Within r2SCAN+rVV10, the Zn_Ga defect (next to 8 Ga and 4 Mn) in Mn2Ga3 (space group P4/m, No. 83) (1 out of 18) is found to have a substitution energy E_sub of -0.14 eV.
The Cu_Sn defect in Pb2SnSe2Te (space group P3m1, No. 156) (1 out of 4) was studied in DFT (r2SCAN) (remark: doubtful), where its substitution energy E_sub equals 1.06 eV.
Within r2SCAN+SOC, S substituting for Bi in LiBaBi (space group P63/mmc) (1 in 8) (remark: doubtful: it includes the strain energy of another functional's geometry) is found to have a substitution energy E_sub of -0.65 eV.
The Te_As defect (site 3 of 3) in Al6As5Sb (space group P-4m2, No. 115) (1 out of 20) was studied in hybrid DFT (HSE06) (remark: doubtful: it includes the strain energy of another functional's geometry), where its substitution energy E_sub equals 1.39 eV.
The Ge_Ga defect in Ag6ZnGa (space group P4/mmm, No. 123) (1 out of 4) was studied in hybrid DFT (HSE06), where its substitution energy E_sub equals 0.63 eV.
The Cl_O defect in Ba2TiMoO6 (space group I4/mmm, No. 139) (1 out of 18) was studied in DFT (r2SCAN), where its substitution energy E_sub equals 3.85 eV.
Within DFT (LDA), the Ni_Ge defect (site 1 of 3) in La2Zn3AlGe4 (space group C222, No. 21) (1 out of 12) (remark: doubtful: it includes the strain energy of another functional's geometry) is found to have a substitution energy E_sub of -0.83 eV.
Ge substituting for As in AlAs (space group P42/mnm) (1 in 16) was studied in SOGGA, where its substitution energy E_sub equals 1.74 eV.
Pt substituting for Pd (next to 4 Au and 8 Pd) in Pd5Au2Cu (space group I4/mmm) (1 in 20) was studied in DFT (r2SCAN), where its substitution energy E_sub equals 0.05 eV.
The N_C defect (next to 3 Nb and 3 V) in TaNb4VC3 (space group P3m1, No. 156) (1 out of 12) was studied in r2SCAN+rVV10, where its substitution energy E_sub equals -1.41 eV.
The Pd_Ni defect in Ti2Ni (space group Fd-3m, No. 227) (1 out of 8) was studied in hybrid DFT (HSE06) (remark: doubtful: it includes the strain energy of another functional's geometry), where its substitution energy E_sub equals -0.48 eV.
Sr substituting for La (next to 8 Ge and 4 Pt) in La2PtGe3 (space group Pmm2) (1 in 8) was studied in DFT (r2SCAN), where its substitution energy E_sub equals 0.70 eV.